Simulation summary

compound  case  theory  remark  initial-state chemical shift of the Zn 1s binding energy from its mean in the defect-free film [eV]  initial-state contribution to the Zn 1s binding energy shift, referenced to the same atom with no defect present [eV]
amorphous In-Ga-Zn oxide (In:Ga:Zn = 1:1:2)  Zn atom (bonded to 4 O; 3.82 Å from the defect) at an O vacancy (charge +2; the missing O was bonded to 1 In and 2 Ga; nearest metals Ga at 1.8 Å, In at 2.4 Å, Ga at 2.7 Å, Ga at 3.2 Å and In at 3.6 Å)  DFT-r2SCAN  not checked against measurements; a learned potential made the glass; without the cell's charged background, about 0.2 eV higher per unit of positive charge; with the core hole its sign may differ  -0.36  -0.07
amorphous 1:3:6 indium-gallium-zinc oxide  Zn atom (with a share of the trapped electrons; neighbours O at 1.94, 1.99 and 2.01 Å; nearest metal In at 2.61 Å; 2.53 Å from the defect) at an O vacancy holding one H (charge -1; as H on metal; the missing O was bonded to 1 Ga and 2 Zn; nearest metals Ga at 1.8 Å, Zn at 1.9 Å, Zn at 2.5 Å, Ga at 2.9 Å and Zn at 3.4 Å)  DFT-r2SCAN  not checked against measurements; a learned potential made the glass; it may ionize in a larger cell; metals trap two of the electrons, and in HSE06 such forms are almost never as stable as charge +1; without the cell's charged background, about 0.2 eV higher per unit of positive charge; with the core hole its sign may differ  0.62  0.89
amorphous Ga-Zn-O with Ga:Zn = 1:1  Zn atom (bonded to 4 O; 3.97 Å from the defect) at an O vacancy (charge 0; the missing O was bonded to 1 Ga and 2 Zn; nearest metals Ga at 1.5 Å, Zn at 1.6 Å, Zn at 1.7 Å, Zn at 3.5 Å and Zn at 3.6 Å)  DFT-r2SCAN  not checked against measurements; a learned potential made the glass; with the core hole its sign may differ  -0.18  0.00
amorphous In-Ga-Zn oxide (In:Ga:Zn = 1:3:2)  Zn atom (bonded to 5 O; to 4 O without the defect; 2.67 Å from the defect) at interstitial H (charge +1; as a hydroxyl; nearest metals Ga at 2.3 Å, Zn at 2.4 Å, Zn at 2.4 Å, Ga at 2.7 Å and Zn at 2.7 Å)  DFT-r2SCAN  not checked against measurements; a learned potential made the glass; without the cell's charged background, about 0.2 eV higher per unit of positive charge; with the core hole its sign may differ  -0.13  -0.26
amorphous InGaZnO4 quenched at 3 K/ps  Zn atom (bonded to 4 O; 3.70 Å from the defect) at an O vacancy holding one H (charge -1; as H on metal; the missing O was bonded to 2 Ga and 2 Zn; nearest metals Ga at 1.6 Å, Zn at 1.7 Å, Zn at 2.0 Å, Ga at 2.5 Å and Zn at 3.4 Å)  DFT-r2SCAN  not checked against measurements; a learned potential made the glass; it may ionize in a larger cell; metals trap two of the electrons, and in HSE06 such forms are almost never as stable as charge +1; without the cell's charged background, about 0.2 eV higher per unit of positive charge; with the core hole its sign may differ  0.26  0.01
amorphous In-Ga-Zn oxide (In:Ga:Zn = 5:1:6)  Zn atom (bonded to 4 O; 2.24 Å from the defect) at an O vacancy with one H 2.7 Å away (charge -1; as H on metal; the missing O was bonded to 1 In and 3 Zn; the metals nearest to the vacant site are Zn at 1.6 Å, Zn at 1.8 Å, In at 2.0 Å, Zn at 2.2 Å and Zn at 3.1 Å)  DFT-r2SCAN  not checked against measurements; a learned potential made the glass; it may ionize in a larger cell; metals trap two of the electrons, and in HSE06 such forms are almost never as stable as charge +1; without the cell's charged background, about 0.2 eV higher per unit of positive charge; with the core hole its sign may differ  0.39  0.39
amorphous Ga-Zn-O with Ga:Zn = 1:5  Zn atom (bonded to 4 O; to 5 O without the defect; 2.70 Å from the defect) at an O vacancy holding two H (charge 0; as two H on metals; the missing O was bonded to 1 Ga and 3 Zn; nearest metals Ga at 1.8 Å, Zn at 2.0 Å, Zn at 2.7 Å, Zn at 2.8 Å and Zn at 3.1 Å)  DFT-r2SCAN  not checked against measurements; a learned potential made the glass; with the core hole its sign may differ  -0.21  -0.04
amorphous 2:3:1 indium-gallium-zinc oxide  Zn atom (bonded to 4 O; 3.18 Å from the defect) at interstitial H (charge -1; as H on metal; nearest metals In at 2.0 Å, In at 2.0 Å, Ga at 2.6 Å, Zn at 3.2 Å and In at 3.3 Å)  DFT-r2SCAN  not checked against measurements; a learned potential made the glass; usually not the lowest form at this charge; without the cell's charged background, about 0.2 eV higher per unit of positive charge; with the core hole its sign may differ  0.20  0.07
amorphous In-Zn oxide (In:Zn = 1:1)  Zn atom (bonded to 4 O; 3.19 Å from the defect) at an O vacancy with one H 4.1 Å away (charge -1; as H on metal; the missing O was bonded to 2 In and 2 Zn; the metals nearest to the vacant site are Zn at 1.6 Å, In at 1.8 Å, In at 2.5 Å, In at 3.1 Å and Zn at 3.3 Å)  DFT-r2SCAN  not checked against measurements; a learned potential made the glass; metals trap two of the electrons, and in HSE06 such forms are almost never as stable as charge +1; without the cell's charged background, about 0.2 eV higher per unit of positive charge; with the core hole its sign may differ  -0.09  -0.07
amorphous In-Zn oxide (In:Zn = 1:3)  Zn atom (bonded to 4 O; 3.89 Å from the defect) at interstitial H (charge -1; as H on metal; nearest metals Zn at 1.6 Å, Zn at 1.7 Å, In at 3.0 Å, Zn at 3.0 Å and In at 3.1 Å)  DFT-r2SCAN  not checked against measurements; a learned potential made the glass; the structure isn't a minimum in HSE06; usually not the lowest form at this charge; without the cell's charged background, about 0.2 eV higher per unit of positive charge; with the core hole its sign may differ  -0.23  -0.13
amorphous 3:1:2 indium-gallium-zinc oxide  Zn atom (neighbours O at 2.02, 2.05, 2.06 and 2.06 Å; H at 1.74 Å; nearest metal In at 2.99 Å; 1.74 Å from the defect) at interstitial H (charge -1; as H on metal; nearest metals Zn at 1.7 Å, In at 1.8 Å, In at 2.8 Å, In at 2.8 Å and Ga at 3.4 Å)  DFT-r2SCAN  not checked against measurements; a learned potential made the glass; usually not the lowest form at this charge; without the cell's charged background, about 0.2 eV higher per unit of positive charge; with the core hole its sign may differ  0.26  0.00
amorphous In-Zn-O with In:Zn = 1:2  Zn atom (bonded to 4 O; 3.95 Å from the defect) at an O vacancy with one H 3.9 Å away (charge -1; as H on metal; the missing O was bonded to 1 In and 3 Zn; the metals nearest to the vacant site are In at 1.7 Å, Zn at 1.8 Å, In at 2.4 Å, In at 2.5 Å and Zn at 3.2 Å)  DFT-r2SCAN  not checked against measurements; a learned potential made the glass; it may ionize in a larger cell; metals trap two of the electrons, and in HSE06 such forms are almost never as stable as charge +1; includes a lasting rearrangement of the glass; without the cell's charged background, about 0.2 eV higher per unit of positive charge; with the core hole its sign may differ  0.00  -0.07
amorphous In-Ga-Zn oxide (In:Ga:Zn = 1:4:1)  Zn atom (neighbours O at 1.92, 1.92 and 1.93 Å; H at 1.67 Å; nearest metal Zn at 2.62 Å; 1.67 Å from the defect) at an O vacancy holding two H (charge +2; as one H on metal and a hydroxyl; the missing O was bonded to 1 In, 1 Ga and 2 Zn; nearest metals Zn at 1.9 Å, Zn at 2.0 Å, Ga at 2.2 Å, In at 2.4 Å and Ga at 3.5 Å)  DFT-r2SCAN  not checked against measurements; a learned potential made the glass; the structure isn't a minimum in HSE06; without the cell's charged background, about 0.2 eV higher per unit of positive charge; with the core hole its sign may differ  0.81  0.82
amorphous Ga-Zn oxide (Ga:Zn = 1:2)  Zn atom (bonded to 4 O; 3.29 Å from the defect) at an O vacancy holding one H (charge +1; as H on metal; the missing O was bonded to 2 Ga and 1 Zn; nearest metals Zn at 1.9 Å, Ga at 2.0 Å, Ga at 2.4 Å, Zn at 3.2 Å and Ga at 3.3 Å)  DFT-r2SCAN  not checked against measurements; a learned potential made the glass; without the cell's charged background, about 0.2 eV higher per unit of positive charge; with the core hole its sign may differ  -0.05  0.07
amorphous Ga-Zn-O with Ga:Zn = 2:1  Zn atom (bonded to 4 O; 3.93 Å from the defect) at an O vacancy holding one H (charge +1; as H on metal; the missing O was bonded to 2 Ga and 1 Zn; nearest metals Zn at 1.9 Å, Ga at 2.0 Å, Ga at 2.5 Å, Ga at 3.1 Å and Ga at 3.2 Å)  DFT-r2SCAN  not checked against measurements; a learned potential made the glass; without the cell's charged background, about 0.2 eV higher per unit of positive charge; with the core hole its sign may differ  0.36  0.22
amorphous In-Zn oxide (In:Zn = 2:1)  Zn atom (bonded to 4 O; 2.88 Å from the defect) at interstitial H (charge +1; as a hydroxyl; nearest metals Zn at 2.3 Å, Zn at 2.4 Å, In at 2.7 Å, Zn at 2.9 Å and In at 2.9 Å)  DFT-r2SCAN  not checked against measurements; a learned potential made the glass; without the cell's charged background, about 0.2 eV higher per unit of positive charge; with the core hole its sign may differ  -0.01  -0.07